We ran HISS on an S vacancy near the interface of a-HfO2 on ML WS2 (1.5 Å from interface 1 on the monolayer WS2 side, 3-fold W-coordinated site) (remark: one site in one model; one charge is only metastable; the same calculation in HSE06 missed its lab check) and found that its transition level above valence band of monolayer WS2 (-1/-2) is 2.26 eV.